Computed values

formula  symmetry  system  functional  remark  result
amorphous gallium zinc oxide with an atomic Ga:Zn ratio of 1:2  -  Zn atom (neighbours O at 1.97, 1.98, 2.01, 2.15 and 2.36 Å; nearest metal Zn at 2.76 Å; 4.82 Å from the defect) at interstitial H (charge 0; as a hydroxyl; nearest metals Ga at 2.4 Å, Zn at 2.5 Å, Ga at 2.6 Å, Zn at 2.7 Å and Zn at 2.8 Å)  HSE06 on r2SCAN geometries  not checked against measurements; a learned potential made the glass; the isotropic part lacks core polarization; this form is never the stable one in HSE06  isotropic value of the ⁶⁷Zn hyperfine A tensor 13.2 MHz; ⁶⁷Zn hyperfine principal value (smallest in magnitude) 12.6 MHz; intermediate-magnitude ⁶⁷Zn A-tensor principal component 12.9 MHz; largest-magnitude principal value of the ⁶⁷Zn hyperfine tensor 14.2 MHz
amorphous Si3N4 surface with 4.3 NH2 nm⁻² and 4.3 NH nm⁻²  -  methanesulfonic acid adsorbed, 1.16 nm² cell  rev-vdW-DF2//r2SCAN+rVV10  not checked against measurements; one patch of a glass that a learned potential made; the slab has a lower form  energy change on adsorption of the intact molecule (negative if bound) -1.00 eV
slab model of the orthorhombic Pca21 ZrO2 (001) surface (free-standing, 6 cation layers)  -  polar axis c, at -3% biaxial strain, with 1 × (OH⁻ added on the positive face and H⁺ added on the negative face) per 25 Å² cell  r2SCAN+rVV10  not checked against measurements; sensitive to the arrangement of H  vacuum level difference between the polar faces (positive minus negative) -0.76 eV
AlN  No. 186  He_i at the (10-10) IDB*, charge 0  HSE06 on r2SCAN geometries  not checked against measurements  segregation energy at the lowest-energy site in the fault (negative = bound) -0.302 eV